We ran DFT-PBEsol on AgAu2 (No. 139) and found that its near-Fermi-level density of states (DOS, window half-width ≈ 0.2 eV) is 0.284 states/eV per atom, its average electron speed at the Fermi level is 11.87 10⁵ m/s, its direction-averaged Drude plasma frequency is 8.384 eV, its free-carrier plasma energy in the ab plane is 8.213 eV, its c-axis unscreened plasma energy is 8.715 eV and its directionally averaged resistivity–mean free path product is 9.050 10⁻¹⁶ Ω m².